Computed values

[DFT (r2SCAN)] α-alumina, point defect Rh_i, defect charge of +3 (remark: such values missed their lab check, which had only other elements): initial-state Al 2p core-level binding energy shift relative to the pristine crystal for an atom 1.1 Å from the defect center = 1.83 eV, initial-state Al 2p core-level binding-energy shift relative to the perfect crystal, averaged over 3 atoms 3.1 Å from the defect center = 1.23 eV, initial-state Al 2p core-level binding energy shift relative to the pristine crystal for an atom 3.4 Å from the defect center = 1.27 eV, initial-state Al 2p core-level binding energy shift relative to the pristine crystal for an atom 3.7 Å from the defect center = 1.27 eV
[DFT (r2SCAN)] AlN (aluminum nitride), B_Al-Si_Al complex, defect charge of +1 (remark: such values missed their lab check, which had only other elements): initial-state Al 2p core-level binding-energy shift relative to the perfect crystal, averaged over 2 atoms 2.5 Å from the defect center = 0.89 eV, initial-state Al 2p core-level binding energy shift relative to the pristine crystal for an atom 2.7 Å from the defect center = 0.23 eV, initial-state Al 2p core-level binding energy shift relative to the pristine crystal for an atom 3.3 Å from the defect center = 0.52 eV, initial-state Al 2p core-level binding energy shift relative to the pristine crystal for an atom 3.9 Å from the defect center = 0.49 eV, initial-state Al 2p core-level binding energy shift relative to the pristine crystal for an atom 4.0 Å from the defect center = 0.54 eV, initial-state Al 2p core-level binding energy shift relative to the pristine crystal for an atom 4.5 Å from the defect center = 0.58 eV